Simulation summary

r2SCAN+rVV10 predicts that the reaction Ta(NtBu)(NEt2)3 → Ta(NtBu)(NEt2)2* + NEt2* (dissociative adsorption) on bare α-Al2O3(0001) (1.37 nm² cell) has a highest occupied level of the slab relative to the vacuum level before the reaction of -6.70 eV, a vacuum-aligned lowest empty level of the slab before the surface reaction of -1.34 eV and a change in outward electric dipole moment per cell on forming the activated complex from the unreacted surface of 0.38 e Å.
r2SCAN+rVV10 gives the reaction O-H* + O-Al(acac)2* → (O)2Al(acac)* + Hacac (later ligand exchange; following O-H* + Al(acac)3 → O-Al(acac)2* + Hacac; the grafted Al is bonded to one O of the surface) on amorphous SiO<sub>2</sub> surface with 4.1 OH groups per square nanometer (1.45 nm² cell) (remark: may be largely strain; one patch of a glass that a learned potential made) a highest occupied orbital energy E<sub>HOMO</sub> of the reacted slab (vacuum level at zero, any gaseous product desorbed) of -6.77 eV, a vacuum-referenced LUMO level of the slab after the step and desorption of any gaseous product of -2.95 eV and a net change over the step in the simulation cell's out-of-plane dipole (positive outwards, initial surface to final surface, any gas-phase product removed) of -0.32 e Å.